First-principles data

compound, symmetry, case, functional, result
Cd3Zn3SeTe5, P3m1, -, Stillinger-Weber (force field), lowest Γ-point phonon frequency excluding acoustic modes (imaginary reported as negative) 27.26 cm^-1
PdAu4, Immm, -, PET-OMAD-S (machine-learned potential), lowest Γ-point phonon frequency excluding acoustic modes (imaginary reported as negative) 56.34 cm^-1
Ni3AuSn3, Cm, -, MACE-MPA-0 (machine-learned potential), lowest Γ-point phonon frequency excluding acoustic modes (imaginary reported as negative) 62.33 cm^-1
Co2NiGa, P4/mmm, -, PBEsol, lowest Γ-point phonon frequency excluding acoustic modes (imaginary reported as negative) 164.7 cm^-1
C6H6Br2As2O, P-1, -, rVV10, lowest Γ-point phonon frequency excluding acoustic modes (imaginary reported as negative) 19.05 cm^-1
Pt2PdCo3, P3m1, -, PBEsol, lowest Γ-point phonon frequency excluding acoustic modes (imaginary reported as negative) 48.47 cm^-1
Fe7Co, I4/mmm, -, PBEsol, lowest Γ-point phonon frequency excluding acoustic modes (imaginary reported as negative) 209.7 cm^-1
TaSSe, -, "two-dimensional (2D) nanosheet, +2% uniaxial strain along the shortest lattice vector", r2SCAN, lowest Γ-point phonon frequency excluding acoustic modes (imaginary reported as negative) 158.7 cm^-1
lead metatantalate, P-31m, -, PBEsol, lowest Γ-point phonon frequency excluding acoustic modes (imaginary reported as negative) 22.56 cm^-1
Ga4Al3NAs6, R3m, -, PET-OMat-S (machine-learned potential), lowest Γ-point phonon frequency excluding acoustic modes (imaginary reported as negative) 34.06 cm^-1
PdO2F, C2221, -, HSE06, lowest Γ-point phonon frequency excluding acoustic modes (imaginary reported as negative) 93.27 cm^-1
La2Ti2HfZrPt4, C222, -, PBEsol, lowest Γ-point phonon frequency excluding acoustic modes (imaginary reported as negative) 61.23 cm^-1
Pd7Cu, I4/mmm, -, PBEsol, lowest Γ-point phonon frequency excluding acoustic modes (imaginary reported as negative) 104.0 cm^-1
Pd6Pt, C2/m, -, MACE-MPA-0 (machine-learned potential), lowest Γ-point phonon frequency excluding acoustic modes (imaginary reported as negative) 87.35 cm^-1
Sr4Al5Sn, Amm2, -, PBEsol, lowest Γ-point phonon frequency excluding acoustic modes (imaginary reported as negative) 52.99 cm^-1
MoCoGaC, P63mc, -, PBEsol, lowest Γ-point phonon frequency excluding acoustic modes (imaginary reported as negative) 79.03 cm^-1
TiV2C2, Immm, -, MACE-MPA-0 (machine-learned potential), lowest Γ-point phonon frequency excluding acoustic modes (imaginary reported as negative) 162.7 cm^-1
CdBe4S3Te2, Imm2, -, PET-OMAD-S (machine-learned potential), lowest Γ-point phonon frequency excluding acoustic modes (imaginary reported as negative) 43.97 cm^-1
Mg6Zn4Se2TeS7, Pm, -, PET-OMat-S (machine-learned potential), lowest Γ-point phonon frequency excluding acoustic modes (imaginary reported as negative) 35.59 cm^-1
TlYbSe2, P63/mmc, -, PET-OMat-S (machine-learned potential), lowest Γ-point phonon frequency excluding acoustic modes (imaginary reported as negative) 28.60 cm^-1
Ti4RuCu3, Pmm2, -, PET-OMat-S (machine-learned potential), lowest Γ-point phonon frequency excluding acoustic modes (imaginary reported as negative) 93.39 cm^-1
HIrS2, Pmn21, -, rev-vdW-DF2, lowest Γ-point phonon frequency excluding acoustic modes (imaginary reported as negative) 91.23 cm^-1; threshold energy for strong absorption (10 per micrometer) 1.167 eV; n(193 nm) 2.038; imaginary refractive index (193 nm) 1.493
Ti2W7, P-3m1, -, PET-OMat-S (machine-learned potential), lowest Γ-point phonon frequency excluding acoustic modes (imaginary reported as negative) 95.57 cm^-1
C2N2Se3, Pnma, -, LDA, lowest Γ-point phonon frequency excluding acoustic modes (imaginary reported as negative) 34.09 cm^-1